Formula  Case  Functional  Remark  Result
one Sc atom on defect-free freestanding single-layer 1H-WSe2  -  rev-vdW-DF2 on r²SCAN+rVV10 geometries  not checked against measurements; assumes that the spin changes freely  through-sheet diffusion barrier from where the atom lands 1.62 eV
1,2,4-triazole adsorbed on hydroxylated anatase TiO2(001), with 4.7 terminal OH per nm²  coverage 0.78 per nm², intact  RPBE-D3//r²SCAN+rVV10  not checked against measurements; the real surface's reconstruction is left out  ΔE_ads (negative means binding) -0.88 eV
gas-phase dissociation InMe2(O2CH)⁺ → InMe2⁺ + O2CH  -  ωB97M-V//ωB97X-D3(BJ)  not checked against measurements  reaction energy for dissociation at 0 K 1.68 eV
clean (110) facet of W  reaction Mo(MeCp)(CO)2(NO) → O* + C8H7MoNO2* (Mo(MeCp)(CO)2(NO) = dicarbonyl(methylcyclopentadienyl)(nitrosyl)molybdenum) at a full inhibitor layer of aniline (bound by aniline → C6H6N* + ½ H2; 2.0 per nm²), less one molecule per cell,, 1.48 nm² cell, gas at 10 Pa  transition-state theory on rev-vdW-DF2//r²SCAN+rVV10  not checked against measurements; with estimated vibrations  log10(r_net / s⁻¹) per site at 150 °C, competing reactions neglected 4.2; log10(r_net / s⁻¹) per site at 250 °C, competing reactions neglected 4.2; log10(r_net / s⁻¹) per site at 350 °C, competing reactions neglected 4.1
Pt(111) without adsorbates  one impact of a neutral 6.8 eV Xe atom, incident at 30° from the normal, on a line that passes 0.97 Å from Pt at the top and 1.60 Å from Pt at the top, slab at 0 K  r²SCAN molecular dynamics  one trajectory, not a mean  kinetic energy of the retained atoms at the end of the 393 fs run 1.55 eV; ΔE_pot(t_end = 393 fs) 1.58 eV; energy dissipated by the damping representing the surrounding solid by the end of the 393 fs run 0.91 eV
Ge(001)-(2×1)-H surface  reaction GeH4(g) + H* → GeH3* + H2(g) (exchange with a surface group; the molecule's Ge atom gives one of its own H atoms to the leaving group, and takes the surface's) at a surface Ge atom, 2.56 nm² cell  ωB97M-V//r²SCAN+rVV10  not checked against measurements  ΔE_ads before reaction (negative if bound) -0.28 eV; E(separated products) − E(separated reactants) -0.39 eV; reaction energy from separated reactants to adsorbed products, before desorption -0.48 eV; desorption energy of the gaseous product 0.10 eV
Cr substituting for W in free-standing monolayer 2H-WSe2  -  r²SCAN+rVV10  not checked against measurements  neutral-defect formation energy versus bcc Cr and bcc W 0.60 eV
pristine monoclinic ZrO2(-111) slab after swapping 5.3 O atoms per nm² for 2 Cl atoms each  1.33 nm² cell  r²SCAN+rVV10  a rebuilt layer, which a real surface needn't reach  shift of the vacuum level from the unmodified surface, relative to the potential deep in the slab 2.31 eV